Relaxed structures from a DFT study of interstitial H in amorphous In-Si oxide (In:Si = 5:1)

They can include metastable forms and reference structures, such as a clean host or a free molecule. Learned potentials proposed many of the starting structures, and made any amorphous part.

A periodic cell (HIn50O95Si10, charge +1), relaxed in r2SCAN:
156
Lattice="12.6622 0 0 0 12.6622 0 0 0 12.6622" pbc="T T T"
Si 11.665 6.505 0.045
O 8.144 2.354 0.074
O 0.514 2.744 0.061
O 7.937 6.163 0.051
Si 11.553 2.495 0.194
O 0.102 5.323 0.157
O 5.173 9.329 0.222
O 1.595 9.807 0.188
O 11.215 0.904 0.336
O 9.135 8.437 0.269
In 3.477 10.552 0.315
O 4.96 12.093 0.348
O 1.403 12.575 0.571
O 11.568 10.631 0.674
O 9.055 11.855 0.668
O 5.731 2.587 0.78
In 6.994 11.325 0.777
In 3.96 3.906 0.932
O 5.518 5.391 0.9
O 3.098 1.95 1.09
Si 7.218 2.203 1.424
O 2.372 5.171 1.491
O 11.007 6.749 1.518
Si 2.608 6.787 1.502
In 0.139 9.002 1.518
O 11.217 3.29 1.594
O 6.939 0.647 1.824
In 8.851 7.076 1.796
In 0.543 4.234 1.937
In 10.8 12.274 1.91
In 4.743 0.867 2.019
O 1.347 7.419 2.33
In 5.455 8.506 2.262
In 1.545 0.882 2.432
O 6.795 10.131 2.437
O 7.693 3.35 2.456
O 3.683 10.074 2.486
H 3.598 11.099 2.508
O 3.837 7.147 2.564
In 6.296 4.976 2.842
O 6.968 6.988 2.803
O 4.403 4.278 2.971
O 3.223 12.419 3.049
O 9.459 1.322 3.087
O 12.354 0.221 3.161
In 9.811 3.388 3.227
O 1.527 2.838 3.319
O 9.539 5.418 3.381
O 12.018 9.022 3.404
O 9.501 11.51 3.384
O 12.586 5.19 3.669
In 11.42 6.853 3.66
O 5.148 1.814 3.822
O 9.5 7.896 3.791
Si 8.921 0.215 4.139
In 10.231 9.769 4.299
In 3.597 3.135 4.442
In 2.731 6.912 4.424
In 6.84 10.586 4.435
O 5.418 8.917 4.506
O 7.381 12.648 4.549
In 3.364 10.706 4.592
O 7.091 4.795 4.757
O 11.06 2.877 4.972
In 8.437 6.399 4.953
In 0.502 3.737 5.052
O 2.312 8.903 5.098
In 11.797 0.489 5.161
O 2.421 4.907 5.188
O 8.533 10.082 5.513
O 11.555 10.978 5.452
O 5.126 11.407 5.489
O 9.729 0.378 5.575
In 5.631 0.917 5.605
O 4.541 6.719 5.613
O 1.856 11.77 5.616
O 0.834 1.555 5.7
O 11.884 7.679 5.682
In 0.425 9.609 5.72
O 3.414 1.407 5.844
Si 5.515 7.992 5.848
O 4.928 3.834 6.098
Si 6.551 4.044 6.102
O 7.1 7.612 6.116
O 7.18 2.529 6.178
Si 2.072 0.603 6.259
O 10.023 5.891 6.359
Si 10.897 7.156 6.898
In 9.348 11.374 6.931
In 10.61 3.361 6.967
O 12.586 4.191 7.007
In 3.692 5.265 7.039
O 7.062 5.048 7.232
O 5.055 8.818 7.186
O 9.946 8.423 7.322
O 2.294 6.808 7.402
O 6.009 0.362 7.603
In 5.373 11 7.664
O 11.657 1.612 7.83
O 0.84 9.543 7.772
O 1.84 0.599 7.888
In 7.952 8.453 7.852
In 2.918 8.697 7.999
O 7.61 10.494 7.98
In 7.586 1.804 8.116
O 3.322 10.739 8.052
O 2.433 3.9 8.154
O 10.97 11.041 8.161
O 11.787 6.999 8.269
O 8.895 0.228 8.44
In 0.794 2.484 8.443
In 0.769 5.681 8.363
O 9.313 3.195 8.536
In 11.641 9.221 8.944
O 4.652 5.314 9.04
In 1.684 11.455 9.096
In 11.039 0.175 9.174
In 6.841 5.064 9.235
O 6.24 2.937 9.251
In 3.856 3.312 9.636
O 12.381 4.2 9.65
O 8.761 5.672 9.746
O 7.286 7.936 9.699
O 5.665 10.811 9.801
In 7.891 11.492 9.827
O 3.447 8.393 10.089
In 10.311 4.373 10.153
O 0.223 12.611 10.226
O 1.852 2.492 10.296
O 1.568 6.271 10.294
O 10.093 9.025 10.33
O 0.536 9.894 10.327
In 3.743 6.361 10.726
O 9.898 11.989 10.749
In 4.942 12.41 10.841
O 7.102 0.491 10.946
In 5.917 8.982 10.943
O 4.385 1.732 10.955
O 2.893 11.858 11.018
In 8.981 7.33 11.051
In 1.538 8.268 11.247
In 6.406 2.455 11.336
In 1.139 4.344 11.261
O 6.471 4.521 11.277
O 10.625 2.792 11.534
O 3.349 4.392 11.531
O 10.662 6.066 11.532
O 5.646 6.915 11.464
O 7.57 10.339 11.596
In 2.285 1.228 11.873
In 0.319 11.367 11.932
In 9.269 0.836 11.998
In 9.778 10.182 12.103
Si 6.44 5.77 12.31
O 12.413 7.916 12.373
O 2.868 7.285 12.654

A periodic cell (HIn50O95Si10, charge +1), relaxed in HSE06:
156
Lattice="12.6622 0 0 0 12.6622 0 0 0 12.6622" pbc="T T T"
O 7.959 6.13 0.026
Si 11.686 6.553 0.009
O 8.099 2.33 0.062
O 0.448 2.81 0.062
O 0.111 5.371 0.144
Si 11.486 2.574 0.191
O 9.081 8.459 0.289
O 5.093 9.314 0.325
O 1.68 9.861 0.314
O 4.904 12.084 0.346
O 11.117 0.995 0.357
O 1.246 0.037 0.475
O 11.58 10.634 0.615
O 9.053 11.848 0.673
O 5.698 2.554 0.764
In 6.987 11.359 0.774
In 3.95 3.91 0.896
O 5.553 5.344 0.879
In 3.464 10.647 0.858
O 3.055 1.972 1.035
Si 7.183 2.172 1.408
O 2.368 5.156 1.497
Si 2.639 6.764 1.503
O 11.02 6.782 1.477
In 0.124 8.992 1.51
O 11.173 3.362 1.597
O 6.894 0.63 1.827
In 8.89 7.019 1.764
In 4.671 0.871 1.949
In 0.522 4.252 1.914
In 10.816 12.264 1.859
In 5.583 8.326 2.223
In 1.492 0.934 2.328
O 1.427 7.477 2.316
O 7.668 3.295 2.456
O 6.629 10.25 2.463
O 3.889 7.056 2.56
O 7.016 6.904 2.74
H 4.941 10.391 2.744
O 3.066 12.232 2.706
In 6.31 4.918 2.818
O 4.077 9.91 2.765
O 4.442 4.178 2.926
O 12.392 0.128 3.103
O 9.49 1.31 3.118
In 9.781 3.386 3.233
O 1.473 2.833 3.312
O 9.509 5.429 3.344
O 11.966 8.921 3.355
O 9.588 11.486 3.381
O 12.612 5.232 3.632
In 11.365 6.815 3.638
O 4.97 1.669 3.8
O 9.456 7.876 3.803
Si 9.035 0.183 4.175
In 10.236 9.719 4.298
In 3.541 3.168 4.421
In 2.799 6.957 4.407
O 5.709 8.8 4.534
In 6.867 10.584 4.479
In 3.236 10.899 4.475
O 7.5 12.629 4.635
O 7.083 4.808 4.742
O 10.952 3.128 4.982
In 0.41 3.773 5.037
In 8.437 6.392 4.984
O 2.318 8.971 4.974
In 12.014 0.123 5.122
O 2.413 4.961 5.155
O 11.662 10.764 5.437
O 5.067 11.406 5.401
O 8.574 10.093 5.521
O 1.773 11.948 5.538
O 9.935 0.29 5.562
In 5.634 0.891 5.552
O 0.687 1.605 5.728
O 4.553 6.757 5.658
O 11.838 7.608 5.685
O 3.333 1.53 5.843
In 0.444 9.356 5.758
Si 5.593 7.977 5.91
O 4.898 3.869 6.034
O 7.112 2.505 6.118
Si 6.517 4.032 6.062
Si 2.002 0.744 6.261
O 7.136 7.519 6.287
O 9.967 5.913 6.414
Si 10.858 7.16 6.938
In 10.591 3.376 6.984
O 12.588 4.223 7.019
In 3.674 5.278 7.023
In 9.303 11.38 6.961
O 7.048 4.967 7.223
O 5.071 8.856 7.191
O 2.312 6.851 7.418
O 9.941 8.44 7.37
O 5.985 0.343 7.528
In 5.332 11.01 7.644
O 0.845 9.494 7.783
O 1.794 0.681 7.879
O 11.595 1.73 8.001
In 7.968 8.466 7.951
O 7.583 10.504 7.996
O 3.282 10.757 8.014
In 7.563 1.81 8.057
In 2.951 8.714 8.063
O 10.961 11.06 8.138
O 2.428 3.939 8.155
O 11.788 7.028 8.276
O 8.838 0.239 8.421
In 0.773 5.738 8.367
In 0.743 2.577 8.456
O 9.248 3.255 8.516
O 4.673 5.281 9.027
In 11.67 9.259 8.972
In 1.681 11.535 9.068
In 10.983 0.179 9.175
O 6.253 2.887 9.239
In 6.875 4.967 9.212
In 3.817 3.326 9.63
O 12.362 4.307 9.661
O 8.73 5.724 9.745
O 7.311 8.088 9.816
O 5.601 10.831 9.803
In 7.793 11.507 9.847
In 10.29 4.429 10.136
O 3.551 8.393 10.113
O 0.135 12.534 10.184
O 1.792 2.57 10.291
O 1.622 6.319 10.285
O 0.642 9.861 10.339
O 10.146 9.047 10.37
In 3.786 6.339 10.701
O 9.797 12.012 10.728
O 4.353 1.749 10.917
O 2.772 12.037 10.884
In 4.825 12.382 10.868
O 7.01 0.453 10.999
In 5.814 9.013 11.019
In 8.957 7.372 11.066
In 6.363 2.42 11.315
In 1.126 4.412 11.254
O 6.48 4.487 11.256
In 1.658 8.306 11.308
O 10.573 2.88 11.535
O 3.341 4.402 11.521
O 10.671 6.138 11.503
O 5.666 6.9 11.475
O 7.503 10.365 11.635
In 2.221 1.276 11.811
In 0.389 11.325 11.893
In 9.236 0.834 12.007
In 9.749 10.193 12.103
Si 6.464 5.738 12.285
O 12.479 7.945 12.363
O 2.91 7.242 12.654

A periodic cell (HIn50O95Si10, charge +1), relaxed in r2SCAN:
156
Lattice="12.6622 0 0 0 12.6622 0 0 0 12.6622" pbc="T T T"
O 0.507 2.823 0.047
Si 11.676 6.571 0.02
O 0.08 5.366 0.138
O 7.928 6.168 0.053
O 2.889 7.249 0.085
Si 11.553 2.568 0.181
O 11.223 0.989 0.337
O 9.172 8.462 0.293
O 1.722 9.888 0.298
O 4.888 12.058 0.318
O 1.226 0.061 0.532
O 5.21 9.255 0.495
In 7.072 11.677 0.518
O 11.609 10.673 0.609
O 9.142 11.946 0.612
O 5.722 2.615 0.728
In 3.951 3.916 0.905
O 5.51 5.426 0.928
O 3.082 1.963 1.055
In 3.514 10.593 1.051
Si 7.22 2.253 1.349
O 2.307 5.094 1.452
O 11.019 6.786 1.5
In 0.135 9.062 1.488
O 11.193 3.348 1.582
Si 2.499 6.709 1.561
H 6.139 9.948 1.613
O 6.93 0.718 1.79
In 8.877 7.067 1.795
In 4.703 0.862 1.937
In 0.489 4.249 1.939
In 10.854 12.3 1.877
O 6.815 10.38 2.22
O 1.215 7.39 2.287
In 1.507 0.9 2.406
O 7.712 3.366 2.401
In 5.304 8.126 2.411
O 3.668 6.877 2.73
O 3.12 12.195 2.707
In 6.316 4.909 2.849
O 6.992 6.917 2.812
O 3.879 9.631 2.815
O 4.447 4.165 2.935
O 9.45 1.346 3.082
O 12.332 0.269 3.191
In 9.811 3.4 3.234
O 1.52 2.84 3.308
O 9.506 11.524 3.318
O 9.538 5.429 3.37
O 12.015 9.087 3.38
In 11.489 6.923 3.622
O 12.564 5.195 3.689
O 5.013 1.675 3.781
O 9.519 7.902 3.788
Si 8.895 0.207 4.088
In 10.225 9.803 4.277
In 6.796 10.577 4.332
In 3.568 3.117 4.422
In 3.321 10.765 4.428
O 7.34 12.626 4.439
O 5.742 8.755 4.52
In 2.68 6.943 4.632
O 7.13 4.786 4.758
O 11.042 2.889 4.979
In 8.486 6.401 4.975
In 0.504 3.74 5.052
In 11.722 0.573 5.187
O 2.424 4.884 5.219
O 2.289 8.935 5.185
O 8.491 10.101 5.435
O 11.532 11.028 5.442
O 5.097 11.349 5.422
O 1.861 11.802 5.548
O 9.651 0.36 5.554
In 5.609 0.849 5.56
O 0.824 1.584 5.661
O 4.601 6.704 5.654
O 11.907 7.708 5.667
In 0.417 9.695 5.735
O 3.404 1.414 5.836
Si 5.634 7.931 5.915
O 4.939 3.811 6.044
O 7.162 2.46 6.077
Si 6.562 3.99 6.062
Si 2.05 0.626 6.221
O 7.174 7.475 6.299
O 10.09 5.861 6.375
Si 10.93 7.173 6.885
In 9.286 11.335 6.904
In 10.594 3.466 6.958
O 12.597 4.212 7.007
In 3.734 5.231 7.044
O 7.103 4.894 7.249
O 5.09 8.812 7.182
O 2.332 6.827 7.349
O 9.934 8.405 7.286
O 6.023 0.317 7.548
In 5.379 10.962 7.638
O 11.611 1.62 7.739
O 1.793 0.622 7.841
O 0.841 9.616 7.79
In 7.602 1.805 8.023
In 8.004 8.412 7.996
In 2.939 8.722 7.992
O 7.596 10.456 7.993
O 2.423 3.917 8.136
O 3.335 10.752 8.057
O 10.915 11 8.127
O 11.83 7.046 8.254
O 8.839 0.213 8.415
In 0.739 2.501 8.413
In 0.801 5.71 8.352
O 9.316 3.215 8.537
O 4.678 5.264 9.033
In 11.668 9.235 8.982
In 1.622 11.485 9.011
In 10.976 0.164 9.087
O 6.299 2.869 9.247
In 6.864 4.985 9.245
In 3.798 3.294 9.633
O 12.362 4.264 9.628
O 8.742 5.736 9.719
O 7.268 8.013 9.829
O 5.62 10.79 9.833
In 7.813 11.495 9.836
In 10.306 4.448 10.135
O 3.519 8.392 10.111
O 0.103 12.579 10.137
O 1.782 2.548 10.265
O 1.611 6.313 10.281
O 10.086 9.045 10.321
O 0.6 9.861 10.352
In 3.765 6.342 10.706
O 9.825 12.016 10.692
In 4.713 12.318 10.831
O 4.347 1.71 10.907
O 2.659 12.043 10.866
O 6.994 0.359 11.143
In 8.947 7.373 11.09
In 5.849 9.006 11.099
In 1.121 4.41 11.25
In 6.364 2.385 11.296
O 6.448 4.496 11.293
In 1.672 8.334 11.338
O 10.627 2.866 11.519
O 3.341 4.389 11.514
O 10.658 6.137 11.513
O 5.627 6.909 11.489
O 7.568 10.321 11.615
In 9.376 0.923 11.929
In 2.203 1.3 11.851
In 0.444 11.373 11.872
In 9.795 10.214 12.093
Si 6.431 5.759 12.317
O 12.458 7.965 12.347
O 8.138 2.37 12.66

A periodic cell (HIn50O95Si10, charge +1), relaxed in HSE06:
156
Lattice="12.6622 0 0 0 12.6622 0 0 0 12.6622" pbc="T T T"
O 7.92 6.173 0.038
Si 11.665 6.562 0.024
O 0.494 2.847 0.066
O 2.893 7.238 0.077
Si 11.545 2.602 0.206
O 0.079 5.371 0.151
O 9.158 8.465 0.282
O 1.742 9.885 0.313
O 4.886 12.044 0.331
O 11.204 1.029 0.372
O 1.198 0.09 0.492
O 5.238 9.246 0.512
In 7.079 11.694 0.525
O 11.622 10.675 0.574
O 9.151 11.947 0.605
O 5.712 2.604 0.715
In 3.949 3.917 0.902
O 5.511 5.409 0.908
O 3.087 1.959 1.037
In 3.539 10.569 1.06
Si 7.207 2.251 1.338
O 2.313 5.093 1.465
O 10.976 6.749 1.486
In 0.143 9.055 1.473
O 11.193 3.378 1.605
Si 2.503 6.708 1.553
H 6.173 9.965 1.662
O 6.916 0.723 1.793
In 8.855 7.078 1.782
In 10.874 12.273 1.848
In 4.693 0.857 1.931
In 0.491 4.268 1.952
O 6.838 10.423 2.239
O 1.229 7.398 2.267
In 1.518 0.91 2.363
O 7.71 3.367 2.376
In 5.309 8.126 2.417
O 3.671 6.889 2.719
O 3.103 12.19 2.679
In 6.323 4.906 2.831
O 6.974 6.91 2.771
O 3.936 9.66 2.831
O 4.467 4.14 2.923
O 12.361 0.24 3.135
O 9.451 1.359 3.109
In 9.811 3.402 3.247
O 1.511 2.834 3.312
O 11.943 9.029 3.301
O 9.562 11.534 3.323
O 9.524 5.421 3.386
In 11.434 6.903 3.607
O 12.568 5.217 3.692
O 4.972 1.64 3.784
O 9.475 7.895 3.784
Si 8.934 0.201 4.102
In 10.231 9.781 4.27
In 6.803 10.583 4.347
In 3.564 3.129 4.415
In 3.314 10.781 4.42
O 5.775 8.75 4.525
O 7.385 12.619 4.474
In 2.697 6.941 4.616
O 7.106 4.803 4.754
O 11.043 2.916 4.979
In 0.483 3.742 5.044
In 8.482 6.394 4.988
In 11.78 0.456 5.114
O 2.267 8.927 5.122
O 2.418 4.9 5.209
O 8.514 10.122 5.428
O 11.6 10.973 5.388
O 5.097 11.349 5.408
In 5.602 0.843 5.549
O 1.889 11.822 5.547
O 9.726 0.332 5.553
O 0.778 1.556 5.671
O 4.585 6.727 5.671
O 11.846 7.767 5.652
O 3.377 1.459 5.838
In 0.43 9.635 5.772
Si 5.634 7.941 5.923
O 4.915 3.838 6.028
O 7.124 2.475 6.075
Si 6.535 4.006 6.055
Si 2.043 0.643 6.222
O 7.168 7.48 6.314
O 10.071 5.915 6.37
Si 10.904 7.213 6.888
In 9.264 11.337 6.918
In 10.635 3.396 6.965
O 12.608 4.202 7.005
In 3.715 5.232 7.051
O 7.059 4.906 7.247
O 5.093 8.827 7.183
O 9.915 8.425 7.346
O 2.334 6.826 7.385
O 6.019 0.308 7.521
In 5.368 10.969 7.648
O 1.801 0.631 7.841
O 0.854 9.616 7.805
O 11.624 1.651 7.857
In 7.613 1.801 7.992
In 7.975 8.427 8
In 2.947 8.708 8.041
O 7.582 10.466 8.006
O 3.338 10.733 8.071
O 10.913 11 8.101
O 2.416 3.917 8.15
O 11.846 7.077 8.225
O 8.829 0.21 8.401
In 0.755 2.513 8.426
In 0.783 5.717 8.358
O 9.318 3.235 8.498
O 4.672 5.226 9.043
In 11.679 9.254 8.993
In 1.644 11.492 9.007
In 10.981 0.137 9.092
In 6.881 4.933 9.242
O 6.381 2.84 9.261
O 12.354 4.289 9.633
In 3.756 3.315 9.661
O 8.729 5.712 9.748
In 7.791 11.518 9.843
O 7.32 8.059 9.86
O 5.61 10.776 9.853
In 10.302 4.439 10.123
O 3.486 8.361 10.112
O 0.102 12.508 10.124
O 1.756 2.558 10.287
O 1.609 6.294 10.286
O 10.136 9.052 10.355
O 0.628 9.83 10.36
In 3.768 6.333 10.702
O 9.795 12.057 10.686
O 4.343 1.719 10.87
O 2.675 12.062 10.856
In 4.725 12.318 10.852
O 6.925 0.34 11.146
In 8.974 7.369 11.085
In 5.908 9.011 11.137
In 6.353 2.378 11.29
In 1.099 4.42 11.258
O 6.433 4.49 11.284
In 1.665 8.301 11.344
O 10.618 2.893 11.545
O 3.32 4.396 11.525
O 10.673 6.136 11.495
O 5.628 6.911 11.472
O 7.58 10.353 11.624
In 2.21 1.3 11.838
In 0.485 11.346 11.862
In 9.403 0.937 11.95
In 9.793 10.215 12.093
Si 6.428 5.756 12.3
O 12.456 7.952 12.364
O 8.115 2.34 12.642

A periodic cell (HIn50O95Si10, charge +1), relaxed in r2SCAN:
156
Lattice="12.6622 0 0 0 12.6622 0 0 0 12.6622" pbc="T T T"
O 8.139 2.354 0.039
O 7.98 6.12 0.027
Si 11.736 6.577 0.022
O 2.941 7.231 0.014
O 0.481 2.801 0.05
O 0.143 5.374 0.15
Si 11.514 2.554 0.179
O 9.117 8.441 0.3
O 5.066 9.288 0.31
O 11.132 0.98 0.35
O 1.742 9.869 0.36
O 4.927 12.04 0.364
O 1.201 0.059 0.511
O 5.726 2.553 0.747
O 11.617 10.623 0.659
O 9.077 11.83 0.67
In 7.012 11.325 0.75
In 3.971 3.889 0.881
O 5.572 5.353 0.885
O 3.069 1.948 1.04
In 3.53 10.602 1.059
Si 7.221 2.174 1.384
O 2.397 5.142 1.505
Si 2.709 6.745 1.531
O 11.114 6.832 1.517
O 11.201 3.357 1.582
In 0.187 9.006 1.553
O 6.937 0.624 1.789
In 8.967 6.99 1.766
In 4.712 0.86 1.925
In 0.544 4.247 1.918
In 10.844 12.272 1.883
In 5.7 8.258 2.047
In 1.5 0.923 2.362
O 7.697 3.296 2.443
O 1.501 7.449 2.404
O 6.77 10.084 2.377
O 3.985 7.015 2.56
O 3.098 12.178 2.685
In 6.321 4.904 2.823
O 7.096 6.875 2.774
O 4.458 4.154 2.917
O 3.782 9.671 2.961
O 9.474 1.31 3.083
O 12.356 0.239 3.18
In 9.816 3.37 3.224
O 1.518 2.837 3.313
O 9.576 5.414 3.351
O 12.07 9.018 3.443
O 9.53 11.501 3.355
H 4.415 9.213 3.586
O 12.607 5.212 3.65
In 11.451 6.868 3.691
O 4.979 1.654 3.781
O 9.538 7.888 3.794
Si 8.931 0.193 4.119
In 10.231 9.774 4.297
In 3.56 3.143 4.415
In 2.741 7.006 4.406
In 6.82 10.566 4.372
O 5.604 8.78 4.464
In 3.221 10.954 4.528
O 7.38 12.627 4.493
O 7.124 4.784 4.733
In 8.463 6.395 4.94
O 11.035 2.921 4.976
In 0.491 3.79 5.061
In 11.792 0.503 5.178
O 2.425 4.947 5.153
O 2.33 8.97 5.222
O 5.083 11.385 5.413
O 8.509 10.086 5.48
O 11.552 10.977 5.454
O 9.718 0.354 5.568
In 5.636 0.885 5.556
O 4.535 6.727 5.625
O 1.75 11.925 5.583
O 0.78 1.672 5.743
O 11.886 7.666 5.716
In 0.393 9.581 5.742
O 3.387 1.461 5.847
Si 5.569 7.951 5.862
O 4.929 3.843 6.031
O 7.158 2.494 6.105
Si 6.552 4.02 6.058
O 7.13 7.527 6.183
Si 2.023 0.723 6.281
O 10.038 5.87 6.372
Si 10.879 7.16 6.925
In 9.315 11.342 6.933
In 10.576 3.439 6.962
O 12.566 4.255 7.015
In 3.682 5.262 7.006
O 7.087 4.978 7.209
O 5.094 8.83 7.159
O 9.903 8.41 7.307
O 2.312 6.83 7.423
O 6.017 0.342 7.534
In 5.366 11 7.63
O 11.595 1.656 7.838
O 0.829 9.589 7.796
O 1.808 0.676 7.898
In 7.933 8.434 7.904
In 2.934 8.734 7.938
O 7.584 10.482 7.984
O 3.307 10.771 7.991
In 7.593 1.791 8.052
O 2.426 3.914 8.12
O 10.941 11.016 8.161
O 11.773 7.038 8.298
O 8.858 0.211 8.437
In 0.724 2.553 8.433
In 0.775 5.741 8.379
O 9.267 3.243 8.526
O 4.685 5.268 9.003
In 11.68 9.238 8.998
In 1.653 11.503 9.042
In 10.982 0.17 9.155
O 6.247 2.881 9.216
In 6.884 4.979 9.205
In 3.832 3.282 9.596
O 12.372 4.282 9.651
O 8.758 5.729 9.728
O 7.265 8.009 9.763
O 5.607 10.826 9.792
In 7.817 11.469 9.851
O 3.591 8.395 10.076
In 10.309 4.439 10.157
O 0.127 12.556 10.185
O 1.801 2.559 10.267
O 1.628 6.323 10.297
O 10.128 9.031 10.363
O 0.646 9.854 10.365
In 3.797 6.326 10.671
O 9.828 11.969 10.733
O 4.358 1.718 10.927
O 2.724 12.022 10.885
In 4.789 12.338 10.887
O 7.04 0.415 11.032
In 5.768 8.991 10.957
In 8.948 7.374 11.062
O 6.497 4.475 11.249
In 6.38 2.393 11.293
In 1.151 4.402 11.251
In 1.728 8.337 11.329
O 10.613 2.864 11.514
O 3.369 4.383 11.504
O 10.691 6.156 11.538
O 5.672 6.892 11.489
O 7.511 10.287 11.615
In 2.197 1.271 11.818
In 0.43 11.324 11.907
In 9.245 0.813 11.991
In 9.793 10.181 12.119
Si 6.484 5.722 12.282
O 12.54 7.965 12.383

A periodic cell (HIn50O95Si10, charge +1), relaxed in HSE06:
156
Lattice="12.6622 0 0 0 12.6622 0 0 0 12.6622" pbc="T T T"
O 8.117 2.326 0.04
O 7.982 6.122 0.01
Si 11.722 6.568 0.017
O 2.953 7.227 0.003
O 0.465 2.825 0.07
Si 11.501 2.588 0.197
O 0.139 5.38 0.154
O 9.101 8.45 0.28
O 5.079 9.287 0.319
O 11.112 1.015 0.364
O 1.757 9.872 0.378
O 4.927 12.033 0.376
O 1.185 0.089 0.462
O 11.626 10.623 0.617
O 5.717 2.528 0.745
O 9.084 11.831 0.664
In 7.02 11.334 0.769
In 3.974 3.887 0.874
O 5.585 5.317 0.859
O 3.074 1.946 1.029
In 3.548 10.585 1.073
Si 7.207 2.16 1.389
O 2.407 5.141 1.499
Si 2.723 6.742 1.518
O 11.053 6.782 1.487
In 0.199 8.998 1.548
O 11.194 3.374 1.604
In 8.933 7.001 1.748
O 6.926 0.617 1.814
In 10.864 12.254 1.843
In 4.702 0.855 1.925
In 0.549 4.251 1.918
In 5.699 8.288 2.061
In 1.512 0.93 2.313
O 7.683 3.284 2.441
O 1.535 7.46 2.385
O 6.781 10.108 2.397
O 4.001 7.012 2.541
O 7.063 6.879 2.723
O 3.081 12.167 2.66
In 6.321 4.908 2.804
O 4.475 4.123 2.902
O 3.862 9.699 2.981
O 12.424 0.116 3.11
O 9.515 1.311 3.108
In 9.796 3.38 3.231
O 1.489 2.82 3.313
O 9.53 5.423 3.341
O 12.005 8.91 3.375
O 9.623 11.491 3.361
O 12.637 5.235 3.632
In 11.38 6.808 3.649
H 4.489 9.266 3.631
O 4.928 1.617 3.793
O 9.481 7.868 3.799
Si 9.048 0.179 4.153
In 10.227 9.718 4.284
In 3.536 3.168 4.406
In 2.773 6.986 4.367
In 6.84 10.595 4.384
O 5.637 8.805 4.495
In 3.195 10.971 4.516
O 7.5 12.629 4.579
O 7.091 4.805 4.726
O 10.953 3.145 4.99
In 0.412 3.784 5.049
In 8.448 6.383 4.967
In 12.013 0.122 5.121
O 2.414 4.966 5.14
O 2.325 8.955 5.129
O 11.647 10.758 5.435
O 5.073 11.408 5.385
In 5.66 0.89 5.532
O 8.534 10.111 5.474
O 1.727 12 5.538
O 9.927 0.282 5.553
O 4.524 6.76 5.643
O 0.656 1.638 5.749
O 11.833 7.588 5.699
O 3.315 1.552 5.844
In 0.415 9.342 5.779
Si 5.565 7.973 5.885
O 4.902 3.874 6.013
Si 6.519 4.04 6.049
O 7.119 2.513 6.106
O 7.119 7.539 6.214
Si 1.979 0.79 6.274
O 9.96 5.896 6.424
Si 10.836 7.157 6.945
In 9.287 11.358 6.944
In 10.579 3.405 6.988
O 12.58 4.249 7.031
In 3.658 5.27 7.007
O 7.046 4.99 7.201
O 5.082 8.856 7.174
O 9.898 8.429 7.334
O 5.999 0.345 7.501
O 2.314 6.843 7.457
In 5.343 11.019 7.631
O 0.84 9.525 7.805
O 1.784 0.702 7.887
In 7.929 8.456 7.914
In 7.578 1.801 8.041
O 11.574 1.754 8.029
In 2.953 8.723 8.025
O 7.57 10.497 7.99
O 3.287 10.765 7.983
O 2.432 3.926 8.146
O 10.943 11.038 8.128
O 11.768 7.052 8.289
O 8.836 0.222 8.41
In 0.761 5.761 8.386
In 0.727 2.598 8.465
O 9.226 3.272 8.515
O 4.689 5.259 9.009
In 11.692 9.267 8.996
In 1.681 11.535 9.046
In 10.98 0.161 9.16
O 6.258 2.869 9.222
In 6.908 4.938 9.192
In 3.824 3.306 9.613
O 12.373 4.33 9.672
O 8.749 5.728 9.744
O 7.31 8.076 9.79
O 5.589 10.834 9.795
In 7.792 11.492 9.85
O 3.603 8.388 10.097
In 10.305 4.442 10.152
O 0.122 12.483 10.166
O 1.789 2.58 10.291
O 1.645 6.328 10.3
O 10.168 9.048 10.377
O 0.686 9.83 10.366
In 3.813 6.322 10.668
O 9.793 12.003 10.719
O 4.356 1.733 10.912
O 2.748 12.053 10.866
In 4.807 12.351 10.908
O 7 0.423 11.016
In 5.793 9.001 10.974
In 8.968 7.382 11.052
O 6.507 4.471 11.234
In 6.372 2.398 11.294
In 1.147 4.422 11.262
In 1.722 8.309 11.339
O 10.597 2.902 11.54
O 3.364 4.393 11.509
O 10.707 6.17 11.505
O 5.683 6.892 11.477
O 7.498 10.33 11.624
In 2.214 1.28 11.803
In 0.463 11.3 11.898
In 9.253 0.822 12.006
In 9.786 10.187 12.109
Si 6.492 5.718 12.264
O 12.542 7.952 12.408
